DFT results

r²SCAN gives the (110) surface of Au2CuSn3 (Cmcm) (8.3 Å film) a DOS near E_F (about ±0.2 eV) of 0.421 states/eV per atom. GGA-PBEsol predicts that the ZrRhAs(010) surface (Pnma) (3.9 Å thick layer) has a DOS near E_F (about ±0.2 eV) of 0.799 states/eV per atom. GGA-PBEsol predicts that the Ca4La(11-20) surface (R-3m) (7.6 Å thick layer) has a DOS near E_F (about ±0.2 eV) of 1.396 states/eV per atom. r2SCAN+rVV10+SOC predicts that Y2Cu2O5 (C2/m) has a DOS near E_F (about ±0.2 eV) of 0.281 states/eV per atom. r²SCAN gives a (110)-oriented slab of MnAu8Cu2 (roughly 8 angstroms thick, using the ordered phase's crystallographic axes, outermost gold atoms replaced by silver) a DOS near E_F (about ±0.2 eV) of 0.340 states/eV per atom and a maximum atom-resolved spin moment of 4.423 Bohr magnetons. HSE predicts that a (10-10)-oriented slab of Hf6CuTe2 (roughly 13 angstroms thick, using the ordered phase's crystallographic axes, outermost hafnium atoms replaced by tin) has a DOS near E_F (about ±0.2 eV) of 0.396 states/eV per atom. GGA-PBEsol gives a (010) film of Zr2ZnAl (about 8 Å thick (on the ordered crystal's own axes), with Mg for the outermost Al) a DOS near E_F (about ±0.2 eV) of 1.277 states/eV per atom. HSE gives the Mg4GaSn5(101) surface (P4/mmm) (9.9 Å thick layer) (remark: doubtful) a DOS near E_F (about ±0.2 eV) of 0.382 states/eV per atom. LDA predicts that the Ta3In(110) surface (P4/mmm) (4.8 Å thick layer) (remark: doubtful) has a DOS near E_F (about ±0.2 eV) of 1.227 states/eV per atom. r2SCAN+SOC gives TaAu2Cu (P4mm) a DOS near E_F (about ±0.2 eV) of 0.587 states/eV per atom and an average band velocity magnitude at E_F of 4.853 10⁵ m/s. r2SCAN+SOC predicts that WIr8 (I4/mmm) has a DOS near E_F (about ±0.2 eV) of 0.708 states/eV per atom. HSE predicts that the (101) surface of HfTa4Nb5 (P4/mmm) (9.7 Å film) has a DOS near E_F (about ±0.2 eV) of 0.834 states/eV per atom.